{"compound": "clean (2 × 1) Si(001) surface", "system": "band of the rock of PH2 bonded to Ge (one mode per cell) at the reacting site after the step PH3(g) → PH2* + H* (at the two atoms of one dimer (bare Ge and bare Ge)), slab model with a cell area of 2.4 nm²", "method": "rev-vdW-DF2", "remark": "the product may have lower forms", "harmonic wavenumber [cm-1]": 659}
{"compound": "low-cristobalite SiO2(101) (NH2 coverage: 4.9 nm⁻²)", "system": "band of the symmetric N-H stretch of hydrogen-bonded NH2 bonded to Si (one mode per cell) at the reacting site after the step N-H* + Hf(NEtMe)4 → N-Hf(NEtMe)3* + HNEtMe, slab model with a cell area of 1.6 nm²", "method": "rev-vdW-DF2", "remark": "such values missed their lab check in r2SCAN+rVV10; one of several forms of this termination; the product may have lower forms", "harmonic wavenumber [cm-1]": 3308}